Computed values

We ran DFT-r2SCAN on neutral antisite Ge on the Ni sublattice (Ge$_{Ni}$) in Pd$_3$Ni$_3$Ge$_2$Si (P31m, No. 157) (27-atom cell, from the pure elements) and found that its defect formation enthalpy ΔH$_f$ is 2.69 eV.

When a neutral vacant Cr site (Va$_{Cr}$) in Hf$_2$CrIn (P4/mmm, No. 123) (32-atom cell, from the pure elements) is calculated with DFT-HSE06 (remark: doubtful: it includes the strain energy of another functional's geometry), the defect formation enthalpy ΔH$_f$ is 0.35 eV.

We ran DFT-r2SCAN on a neutral Ag vacancy in WPd2Ag (P4/mmm) (32-atom cell, from the pure elements) and found that its defect formation enthalpy ΔH$_f$ is 1.19 eV.

When neutral antisite Sb on the P sublattice (Sb$_{P}$) (site 3 of 3) in GaAlPSb (Pm, No. 6) (24-atom cell, from the pure elements) is calculated with DFT (LDA) (remark: doubtful: it includes the strain energy of another functional's geometry), the defect formation enthalpy ΔH$_f$ is 0.74 eV.

We ran DFT-PBEsol on a neutral vacant Ga site (Va$_{Ga}$) in MoNi$_9$Ga$_2$ (P4/mmm, No. 123) (48-atom cell, from the pure elements) and found that its defect formation enthalpy ΔH$_f$ is 3.21 eV.

When a neutral vacant Sn site (Va$_{Sn}$) (4-fold site) in Sn$_2$In$_3$AuS$_8$ (R3m, No. 160) (28-atom cell, from the pure elements) is calculated with DFT-HSE06 (remark: doubtful: it includes the strain energy of another functional's geometry), the defect formation enthalpy ΔH$_f$ is 0.58 eV.

When a neutral vacant Te site (Va$_{Te}$) in Pb$_7$SSe$_4$Te$_2$ (C2/m, No. 12) (42-atom cell, from the pure elements) is calculated with DFT-HSE06 (remark: doubtful: it includes the strain energy of another functional's geometry), the defect formation enthalpy ΔH$_f$ is 2.17 eV.

When a neutral vacant Te site (Va$_{Te}$) (site 3 of 4) in MgCd$_3$Se$_2$Te$_2$ (P3m1, No. 156) (48-atom cell, from the pure elements) is calculated with MACE-MPA-0 (machine-learned potential), the defect formation enthalpy ΔH$_f$ is 3.67 eV.